At the rev-vdW-DF2 on r²SCAN+rVV10 geometries level, a single Li adatom on suspended graphene with one C vacancy, biaxially stretched by 4% (remark: not checked against measurements) shows an E_b for penetration through the sheet, from the landing site of 1.74 eV.
According to HSE06 on r²SCAN geometries, the recoil ejection of SiF from the surface of Si(100)(2×1) with H–Si–Si–H dimers after replacement of H by F to a coverage of 6.8 × 10¹⁴ atoms/cm² (kick along the outward normal to the group SiF as a whole, which has 3 Si-Si bonds to the surface and whose Si lies 1.51 Å below the highest atom, 1.18 nm² cell at 0 K) (remark: the same calculation in r2SCAN missed its lab check on differences between elements' cohesive energies) has an energy cost of removing a neutral SiF group with both fragment and surface held rigid of 6.42 eV.